Relaxed structures from a DFT study of interstitial H in amorphous In-Ga-Mg oxide (In:Ga:Mg = 1:1:1)

They can include metastable forms and reference structures, such as a clean host or a free molecule. Learned potentials proposed many of the starting structures, and made any amorphous part.

A periodic cell (Ga22HIn22Mg22O88, charge -1), relaxed in HSE06:
155
Lattice="12.4288 0 0 0 12.4288 0 0 0 12.4288" pbc="T T T"
O 8.305 11.569 0.101
Ga 4.261 2.875 0.16
In 1.848 0.193 0.392
O 5.643 6.691 0.406
O 8.354 5.526 0.475
Ga 10.924 7.227 0.572
Ga 8.562 9.848 0.607
Mg 6.939 0.78 0.699
O 8.792 1.618 0.689
O 6.023 2.709 0.698
O 4.099 4.678 0.722
In 6.47 4.736 0.671
Ga 1.141 5.318 0.655
Ga 9.868 0.076 0.75
O 0.035 2.633 0.823
O 2.283 6.757 0.843
In 1.887 8.887 0.791
Ga 11.062 3.827 0.854
O 12.254 8.495 0.852
O 11.808 5.516 1.126
O 3.061 1.901 1.163
O 10.411 10.73 1.435
O 5.005 9.659 1.594
In 6.438 8.146 1.703
O 5.48 0.131 1.805
O 1.749 4.527 2.232
O 10.098 7.233 2.23
O 1.274 0.264 2.336
O 9.903 3.785 2.265
O 8.208 9.334 2.365
O 10.566 0.688 2.479
In 1.108 2.432 2.608
Ga 3.509 5.112 2.556
In 8.876 5.572 2.561
H 0.336 7.366 2.658
O 2.146 9.493 2.689
Ga 5.258 11.017 2.729
Ga 9.437 2.099 2.792
O 6.908 4.638 2.758
In 10.404 9.216 2.848
In 3.98 1.117 2.894
O 7.718 1.505 3.165
O 3.784 6.802 3.267
Ga 6.722 2.998 3.507
O 0.588 7.269 3.584
O 6.606 7.75 3.735
In 1.626 11.166 3.729
O 3.781 11.629 3.72
O 12.002 10.375 3.841
Ga 10.958 11.97 3.887
O 12.401 3.432 4.013
Mg 2.452 8.125 4.013
O 5.194 2.247 4.145
O 2.517 1.969 4.201
O 6.377 10.928 4.188
In 0.331 5.357 4.364
Mg 7.645 9.396 4.383
Mg 7.719 12.355 4.415
Ga 5.019 7.384 4.549
O 9.354 11.29 4.514
O 8.795 5.816 4.624
O 9.839 2.377 4.66
In 3.572 3.829 4.776
O 10.132 8.654 4.839
O 4.091 8.894 5.009
O 11.928 0.464 5.125
O 7.134 3.44 5.345
Mg 12.224 8.695 5.335
Mg 11.627 2.363 5.388
Mg 4.724 10.815 5.372
Ga 9.869 6.971 5.46
Mg 7.192 5.338 5.602
O 1.926 5.044 5.771
O 11.644 6.464 5.791
O 2.006 11.411 5.785
Ga 8.637 2.521 5.941
O 5.409 6.109 5.854
O 1.604 8.21 5.901
Mg 2.754 0.919 5.967
O 7.595 0.932 6.102
In 5.699 1.976 6.267
O 4.61 0.21 6.373
O 7.814 9.599 6.356
In 9.694 10.341 6.479
O 3.791 2.928 6.653
Mg 3.102 9.135 6.785
O 11.753 9.928 6.85
In 0.207 11.91 6.79
O 11.776 3.6 6.923
Mg 1.864 6.639 6.993
O 1.3 1.525 7.137
In 1.421 3.635 7.248
O 9.493 7.163 7.247
O 4.742 10.12 7.295
O 7.638 5.057 7.534
O 9.159 2.577 7.696
Mg 11.196 6.193 7.713
Ga 5.135 6.343 7.696
O 10.033 11.989 7.709
O 3.553 7.321 7.809
Mg 6.717 9.641 8.01
Ga 4.931 11.783 8.006
In 8.244 0.617 8.123
Ga 8.045 6.704 8.208
O 6.172 2.286 8.298
O 6.422 7.579 8.263
Ga 10.778 3.194 8.435
O 1.096 5.633 8.517
O 6.681 11.684 8.568
O 5.189 4.801 8.716
Mg 12.42 9.443 8.689
Mg 4.27 3.004 8.79
Ga 6.895 3.924 8.8
O 0.458 11.886 8.843
O 11.655 7.641 9.002
O 2.029 9.499 9.049
Mg 1.09 1.43 9.109
O 2.348 3.332 9.129
O 10.636 4.9 9.137
O 3.709 0.052 9.187
O 11.608 1.923 9.464
O 8.192 9.601 9.617
Mg 10.838 12.215 9.627
In 3.578 8.278 9.725
Ga 2.23 5.01 9.908
O 8.353 6.854 10.016
O 8.871 0.585 10.089
Mg 12.11 5.975 10.096
In 9.947 8.44 10.069
O 5.319 9.334 10.061
O 11.204 10.179 10.1
In 1.994 11.302 10.154
O 7.794 3.745 10.391
O 3.478 6.243 10.514
Mg 6.97 8.278 10.455
Mg 7.698 11.436 10.487
Ga 4.551 0.53 10.787
O 4.34 2.344 10.835
In 9.271 5.161 10.943
O 1.348 0.921 10.993
Mg 8.847 2.202 11.219
O 1.002 5 11.274
O 10.765 6.578 11.323
Mg 11.977 1.873 11.447
O 6.07 12.18 11.408
O 10.396 3.413 11.626
O 11.14 0.069 11.826
O 3.503 11.716 11.759
O 3.513 8.589 11.893
In 5.091 10.217 11.98
O 1.195 10.631 12.113
O 9.831 8.806 12.18
In 11.556 10.296 12.15
Ga 3.861 6.658 12.302
O 6.991 9.079 12.28

A periodic cell (Ga22In22Mg22O88), relaxed in r2SCAN:
154
Lattice="12.4288 0 0 0 12.4288 0 0 0 12.4288" pbc="T T T"
Ga 4.356 2.857 0.125
O 5.824 6.788 0.136
In 1.812 0.363 0.345
Ga 0.551 4.304 0.528
O 4.165 4.706 0.544
O 8.582 5.128 0.47
O 8.884 1.958 0.577
In 6.509 4.786 0.563
Ga 11.098 6.883 0.638
O 0.225 2.494 0.695
O 6.08 2.769 0.808
Ga 9.902 3.685 0.767
O 12.275 8.341 0.816
In 1.921 8.917 0.812
Ga 9.904 0.359 0.917
Ga 8.509 10.022 0.851
O 8.325 11.842 0.921
O 11.395 5.068 1
Mg 7.111 1.027 1.114
O 3.122 1.941 1.1
O 2.826 6.963 1.165
O 4.845 9.74 1.545
In 6.319 8.237 1.651
O 5.499 0.29 1.898
O 10.809 10.73 1.923
Ga 3.099 5.372 1.979
O 1.576 4.412 2.108
O 10.062 7.212 2.116
O 1.319 0.301 2.338
O 8.019 9.185 2.381
O 10.656 0.899 2.552
O 9.677 3.799 2.603
O 6.861 4.828 2.684
In 8.794 5.725 2.708
O 2.06 9.503 2.724
Ga 5.229 11.101 2.669
In 0.883 2.325 2.756
In 11.283 8.813 2.808
In 3.948 1.27 2.916
O 7.763 1.613 3.19
Ga 9.592 2.149 3.343
Ga 6.769 3.169 3.438
O 0.352 7.331 3.626
O 3.728 5.773 3.659
O 6.336 7.632 3.671
O 3.75 11.72 3.68
Ga 10.995 11.725 3.65
In 1.636 11.226 3.771
O 5.085 2.718 4.038
O 12.301 3.441 4.145
Mg 2.094 8.177 4.13
O 6.323 10.901 4.145
O 2.521 2.193 4.211
O 12.198 10.234 4.156
Mg 7.597 9.299 4.3
In 0.135 5.434 4.367
Mg 7.68 12.344 4.41
Ga 4.824 7.16 4.55
O 9.384 11.451 4.515
O 8.655 5.97 4.747
O 10.105 8.689 4.74
O 12.127 0.35 4.848
In 3.515 4.068 4.927
O 3.885 8.673 4.92
O 9.983 2.271 5.096
O 7.201 3.505 5.307
Mg 4.635 10.814 5.284
Mg 12.092 8.614 5.509
Mg 11.866 2.203 5.623
Ga 9.755 7.12 5.562
Mg 7.112 5.377 5.713
O 1.843 5.117 5.787
O 5.202 5.86 5.874
O 11.517 6.509 5.894
O 2.139 11.374 5.867
Mg 2.728 1.028 5.984
O 7.538 1 6.08
Ga 8.598 2.6 6.133
O 1.465 8.274 6.053
O 4.613 0.281 6.241
In 5.669 2.076 6.197
O 7.755 9.558 6.262
In 9.621 10.38 6.37
In 0.179 11.763 6.623
O 3.74 2.933 6.688
Mg 2.945 9.274 6.798
O 11.62 9.903 6.933
O 1.109 1.653 6.958
O 11.686 3.684 6.995
Mg 1.779 6.695 7.063
O 4.679 10.143 7.181
In 1.319 3.761 7.323
O 9.417 7.27 7.361
O 7.599 5.08 7.605
O 9.974 12.044 7.614
Ga 5.012 6.283 7.719
Mg 11.091 6.253 7.773
O 3.493 7.336 7.78
O 9.012 2.642 7.918
Mg 6.628 9.585 7.911
Ga 4.881 11.826 7.88
In 8.165 0.587 8.094
O 6.306 7.56 8.099
O 6.145 2.276 8.262
Ga 7.946 6.772 8.263
Ga 10.719 3.22 8.489
O 6.619 11.631 8.467
O 1.081 5.647 8.589
O 5.089 4.759 8.749
Mg 12.407 9.472 8.703
O 0.454 11.906 8.684
Mg 4.207 2.924 8.795
Ga 6.811 3.923 8.828
Mg 0.994 1.41 8.983
O 11.648 7.686 9.041
O 2.028 9.58 8.962
O 3.722 0.182 9.076
O 2.277 3.295 9.167
O 10.631 4.95 9.178
O 11.516 1.852 9.408
O 8.155 9.542 9.523
Mg 10.805 12.18 9.481
In 3.57 8.343 9.632
Ga 2.208 4.979 9.971
O 5.341 9.342 10.005
O 8.809 0.419 10.085
Mg 12.106 6.084 10.146
O 8.225 6.876 10.082
O 11.277 10.274 10.128
In 1.919 11.345 10.14
In 9.95 8.572 10.152
Mg 7.55 11.302 10.295
O 7.657 3.784 10.453
O 3.419 6.287 10.472
Mg 6.957 8.329 10.587
Ga 4.613 0.536 10.701
O 4.442 2.357 10.8
In 9.258 5.191 10.797
O 1.243 0.889 10.881
Mg 8.734 2.143 11.007
O 0.953 5.047 11.331
O 10.663 6.74 11.324
O 6.099 12.13 11.344
Mg 11.868 1.863 11.386
O 10.356 3.343 11.429
O 3.466 11.807 11.668
O 3.455 8.66 11.771
In 5.027 10.304 11.922
O 11.079 0.117 11.974
Ga 3.971 6.778 12.159
O 9.764 9.283 12.191
O 1.18 10.683 12.18
O 6.982 9.377 12.27
In 11.524 10.428 12.268
